Simulation summary

When a Cl atom (bonded to Ge; accepting an H bond from O; one of 3 alike) of intact adsorbed GeCl4 on a-HfO2 (6.7 OH/nm²) (coverage 0.84 × 10¹⁴ cm⁻²) is calculated with r2SCAN ΔSCF on r2SCAN+rVV10 geometries (remark: its lab check passed, but had no case like this; one small patch, and a learned potential made the glass; at best metastable, as a reacted form is lower), the Cl 2p3/2 BE (vs. E_vac of the adsorbate-free surface, one-point calibration to experiment) is 203.02 eV.
When a C atom (bonded to 3 H and N; C-N 1.47 Å; one of 3 alike) of intact adsorbed Hf(NEtMe)4 on Ru(0001) surface with a 1/4 ML p(2×2) oxygen adlayer in hcp hollow sites (coverage 0.57 × 10¹⁴ cm⁻²) is calculated with RPBE ΔSCF on r2SCAN+rVV10 geometries (remark: not checked against measurements), the core-level C 1s binding-energy shift (relative to C bonded to 3 H and N in gaseous Hf(NEtMe)4, a mean over 4 such atoms, after adding the adsorbate-free surface's work function) is -0.55 eV.
When Ti on Al's site in rhombohedral LaAlO3 (R-3c) (with the pure elements as reservoirs) is calculated with r2SCAN with HSE06 band edges (remark: not checked against measurements), the formation energy for E_F in the middle of the band gap is -0.69 eV and the preferred defect charge q with the electron chemical potential at mid-gap is 1 e.
When a 3-atom Fe cluster on bare TaC(100) (lowest heaped or upright form) is calculated with r2SCAN+rVV10, the minimum intra-cluster Fe-Fe bond length is 2.28 angstrom, the shortest interatomic distance to C in the surface is 2.03 angstrom, the sum of the Bader charges of the cluster atoms is 0.29 e, the m_s of the cluster (Hirshfeld, net) is 8.7 μ_B and the E_adh, frozen free-cluster reference (positive = bound) is 4.85 eV.
We ran PBE0-D3(BJ)/SMD//B3LYP-D4 on the cleavage of the Si–Si bond in the Si cluster model SiH(SiH3)2-SiH3 by aqueous F⁻ (4 additional explicit water molecules, 1 M etchant, associative mechanism) (remark: this method missed its lab check; no saddle was found, so a constrained structure stands in for it) and found that its free energy of the second transition state (Si–Si bond breaking) with respect to the isolated reactants at 25 °C is 115.7 kJ/mol and its Gibbs free energy of TS3 (Si-O bond formation) relative to the separated reactants at 25 °C is 119.1 kJ/mol.
We ran harmonic transition-state theory on rev-vdW-DF2 on the reaction Mo(CH3NCH2)(N(CH3)2)* → Mo(N(CH3)2)* + CH3NCH2* on Si-terminated Mo5Si3(110) (remark: this method missed its lab check on barriers) and found that its log10 k_fwd (s⁻¹) at 200 °C is 2.5, its log10 k_fwd (s⁻¹) at 300 °C is 4.4, its log10 k_fwd (s⁻¹) at 400 °C is 5.7 and its log10 of the reverse reaction rate per site in s⁻¹ at unit coverages and 300 °C is 2.6.
We ran r2SCAN+rVV10 on a shorted capacitor of polar (Pca21) Hf0.5Zr0.5O2 (001) on Ti-ended TiN(111) and under Ta(110) (8 cation planes thick, ordered alloy, rock-salt TiN and bcc Ta strained to fit the film, abrupt single-domain model, polarization counted from cubic fluorite, polarized toward the top interface) (remark: not checked against measurements) and found that its P_⊥ (E = 0, mid-film structure, vs. cubic fluorite) is 60.6 μC/cm2, its electric flux density D at mid-thickness of the film is 62.4 μC/cm2, its relative change in out-of-plane lattice spacing from bulk to film center at the same in-plane lattice is -0.3 % and its mean bulk cation–anion polar displacement along the out-of-plane direction is 0.29 angstrom.
We ran DFT-r2SCAN on polar orthorhombic HfO2 (space group Pca2_1) with 6.25% of the cations replaced by La and 6.25% by Ta ((001) thin film, in-plane biaxial strain -2%, one Hf28La2Ta2O64 quasirandom supercell, homogeneous ferroelectric switching along the Pbcm path in which O²⁻ penetrates the cation planes) (remark: the same calculation in r2SCAN+rVV10 missed its lab check; real films switch at far lower fields) and found that its theoretical intrinsic coercivity from the steepest slope of the polarization-reversal path, forward is 18.1 MV/cm and its intrinsic coercive field from max. dE/dP along the path, backward switching is 16.3 MV/cm.